Ta₂Co [I4/mcm], [110] axis strained uniaxially by -1.5%
functional: GGA-PBEsol
remark: doubtful: the average over energy may be far from the value at the Fermi level itself, and can even change the other way
near-Fermi-level density of states (DOS, window half-width ≈ 0.2 eV): 0.817 states/eV per atom

L21 FeCo₂Ga
functional: WC
near-Fermi-level density of states (DOS, window half-width ≈ 0.2 eV): 0.269 states/eV per atom
Fermi velocity averaged over the Fermi surface: 6.229 10⁵ m/s
degree of spin polarisation around E_F: 60.41 %
maximum spin magnetic moment on a single atom: 2.783 μB

GdMnRuGe2 [I-4m2], +2% biaxial strain in the (001) plane
functional: GGA-PBEsol
near-Fermi-level density of states (DOS, window half-width ≈ 0.2 eV): 0.374 states/eV per atom
degree of spin polarisation around E_F: -28.32 %
maximum spin magnetic moment on a single atom: 6.822 μB
E(ε) − E(0): 8.427 meV atom⁻¹
mean in-plane stress (negative in compression): 3.987 GPa

AgCu₂SbTe₄ [I-42m]
functional: MGGAC
near-Fermi-level density of states (DOS, window half-width ≈ 0.2 eV): 0.065 states/eV per atom

MnFeZrGe₂ [I-4m2], biaxially strained by +3% in the (110) plane, cell otherwise fixed
functional: r²SCAN
near-Fermi-level density of states (DOS, window half-width ≈ 0.2 eV): 0.453 states/eV per atom
degree of spin polarisation around E_F: 0.47 %
maximum spin magnetic moment on a single atom: 3.214 μB

Ti3NbRu2 [P4/mmm]
functional: HSE
near-Fermi-level density of states (DOS, window half-width ≈ 0.2 eV): 0.539 states/eV per atom
G_VRH: 93.13 GPa
aggregate Young's modulus Y (VRH): 241.2 GPa
elastic stiffness c11: 400.0 GPa
elastic stiffness c12: 115.0 GPa
elastic stiffness c13: 121.6 GPa

Ir₈FeCo [Cmmm]
functional: OFR2
near-Fermi-level density of states (DOS, window half-width ≈ 0.2 eV): 1.032 states/eV per atom
degree of spin polarisation around E_F: 0.45 %
maximum spin magnetic moment on a single atom: 2.783 μB

Al₃PAs₂ [P-3m1]
functional: r²SCAN
near-Fermi-level density of states (DOS, window half-width ≈ 0.2 eV): 0.315 states/eV per atom

Sc₂Ni₆B [Fm-3m]
functional: v2-sregTM
remark: doubtful: the average over energy may be far from the value at the Fermi level itself, and can even change the other way
near-Fermi-level density of states (DOS, window half-width ≈ 0.2 eV): 0.702 states/eV per atom

Ni5PdGe3 [Amm2]
functional: GGA-PBEsol
near-Fermi-level density of states (DOS, window half-width ≈ 0.2 eV): 0.327 states/eV per atom

Ba₆InBiSb [P-6]
functional: WC
near-Fermi-level density of states (DOS, window half-width ≈ 0.2 eV): 0.986 states/eV per atom

Fe₄Pt₄Ni [I4/mmm], at 4 GPa
functional: r²SCAN
near-Fermi-level density of states (DOS, window half-width ≈ 0.2 eV): 0.844 states/eV per atom
degree of spin polarisation around E_F: -64.46 %
maximum spin magnetic moment on a single atom: 3.100 μB

Sc₂InP [R-3m]
functional: GAM
near-Fermi-level density of states (DOS, window half-width ≈ 0.2 eV): 0.602 states/eV per atom
Fermi velocity averaged over the Fermi surface: 4.197 10⁵ m/s

WRuCu [I4mm]
functional: r2SCAN+rVV10
near-Fermi-level density of states (DOS, window half-width ≈ 0.2 eV): 0.866 states/eV per atom
Fermi velocity averaged over the Fermi surface: 2.282 10⁵ m/s

Au₂GaSn₂ [Cmc2₁], [010] axis strained uniaxially by -2.4%
functional: HSE
near-Fermi-level density of states (DOS, window half-width ≈ 0.2 eV): 0.218 states/eV per atom
E(ε) − E(0): 2.866 meV atom⁻¹
uniaxial tensile stress (negative in compression): -1.576 GPa

InS₂ [P-3m1]
functional: GGA-PBEsol
near-Fermi-level density of states (DOS, window half-width ≈ 0.2 eV): 0.643 states/eV per atom
Fermi velocity averaged over the Fermi surface: 5.618 10⁵ m/s

Na₂ScMnO₄ [P2/m]
functional: GGA-PBEsol
near-Fermi-level density of states (DOS, window half-width ≈ 0.2 eV): 0.126 states/eV per atom
degree of spin polarisation around E_F: 99.87 %
maximum spin magnetic moment on a single atom: 3.603 μB

MgY2Pd3 [P4/mmm]
functional: OFR2
remark: doubtful: the k-mesh, or the interpolation on it, may be too coarse
near-Fermi-level density of states (DOS, window half-width ≈ 0.2 eV): 0.464 states/eV per atom

Ag₂NiSn [P3m1]
functional: LAK
near-Fermi-level density of states (DOS, window half-width ≈ 0.2 eV): 0.337 states/eV per atom

Fe₃Co₄Pd [Pm]
functional: GGA-PBEsol
near-Fermi-level density of states (DOS, window half-width ≈ 0.2 eV): 0.866 states/eV per atom
degree of spin polarisation around E_F: -63.30 %
maximum spin magnetic moment on a single atom: 2.649 μB

MnCo₃Pd [Imm2]
functional: r²SCAN
near-Fermi-level density of states (DOS, window half-width ≈ 0.2 eV): 0.777 states/eV per atom
degree of spin polarisation around E_F: -52.42 %
maximum spin magnetic moment on a single atom: 3.115 μB

Ba₂CuPd₃Zn₄ [C222], [100] axis strained uniaxially by +2%
functional: HSE
near-Fermi-level density of states (DOS, window half-width ≈ 0.2 eV): 0.362 states/eV per atom
E(ε) − E(0): 1.020 meV atom⁻¹
uniaxial tensile stress (negative in compression): 0.721 GPa

Mo₅Ru₃Ni₂ [Cm], at 2.5 GPa
functional: r2SCAN+rVV10
near-Fermi-level density of states (DOS, window half-width ≈ 0.2 eV): 0.883 states/eV per atom

Zr₈V [I4/mmm], biaxially strained by +3% in the (001) plane, cell otherwise fixed
functional: GGA-PBEsol
near-Fermi-level density of states (DOS, window half-width ≈ 0.2 eV): 1.568 states/eV per atom
mean in-plane stress (negative in compression): 5.757 GPa

L21 TiRu₂Si, [110] axis strained uniaxially by +1%
functional: DFT-LDA
near-Fermi-level density of states (DOS, window half-width ≈ 0.2 eV): 0.036 states/eV per atom

SrIrNi [Imma], [100] axis strained uniaxially by -0.8%
functional: HSE12s+SOC
near-Fermi-level density of states (DOS, window half-width ≈ 0.2 eV): 0.455 states/eV per atom

SnZn₄Se₅ [I4/mmm], at 10 GPa
functional: GGA-PBEsol
near-Fermi-level density of states (DOS, window half-width ≈ 0.2 eV): 0.202 states/eV per atom

ordered LaAs₀.₈Sb₀.₂ [R-3m]
functional: TPSS
near-Fermi-level density of states (DOS, window half-width ≈ 0.2 eV): 0.136 states/eV per atom

hexagonal Cr₂N, at 16 GPa
functional: GGA-PBEsol
near-Fermi-level density of states (DOS, window half-width ≈ 0.2 eV): 0.997 states/eV per atom

MgSc₂Fe [P4/mmm]
functional: DFT-LDA
near-Fermi-level density of states (DOS, window half-width ≈ 0.2 eV): 0.529 states/eV per atom
Poisson's ratio (Hill): 0.303
longitudinal wave speed c_L in a polycrystal: 5.545 km s⁻¹
transverse sound velocity v_t of the polycrystalline aggregate: 2.949 km s⁻¹
θ_D^el: 373.9 K

Ta₃NbC₅ [Cm]
functional: vdW-DF-cx
near-Fermi-level density of states (DOS, window half-width ≈ 0.2 eV): 0.382 states/eV per atom

SrPd₂Pb₂ [P4/nmm]
functional: GGA-PBEsol
near-Fermi-level density of states (DOS, window half-width ≈ 0.2 eV): 0.549 states/eV per atom